HSE06+D3 predicts that a sheet of TeSe2 (C2) (2 layers) has an ionization potential of 5.7 eV. hybrid DFT (HSE06) gives the (100) surface of CrSnO4 (I-4m2) (5.7 Å film) an ionization potential of 5.9 eV. hybrid DFT (HSE06) gives a two-dimensional structure of ordered Hf0.6Zr0.4Se2 an ionization potential of 6.0 eV. hybrid DFT (HSE06) predicts that a (11-20)-oriented surface of ordered Si0.5Sn0.5 (No. 186) (6.3 Å slab, dangling bonds saturated with H) has an ionization potential of 5.4 eV. DFT (PBEsol) gives a sheet of YSI an ionization potential of 6.6 eV. DFT (PBEsol) gives a (100)-oriented surface of AlGa2N3 (No. 36) (film 9.5 angstroms in thickness) an ionization potential of 6.0 eV. DFT (r2SCAN) gives a (100)-oriented surface of Ga5N2P3 (No. 44) (film 7.1 angstroms in thickness) an ionization potential of 5.7 eV. DFT (r2SCAN) gives a (001)-oriented surface of In2SnO5 (No. 63) (film 10.5 angstroms in thickness) an ionization potential of 7.3 eV.